Calculated properties

[HSE06] N vacancy close to the GaN(1-100)/Si3N4 interface, 2.5 Å into the amorphous Si3N4 from interface 2, at a site bonded to 3 Si (remark: one site in one model; one charge is only metastable; this method missed its lab check; includes rebonding): ET,vert(-1→0) − EV(GaN) = 2.22 eV, energy gained by relaxing the defect in charge state 0 from the geometry of charge state -1 = 1.55 eV, ΔQ between the relaxed geometries of charge states 0 and -1 = 6.5 amu^½ Å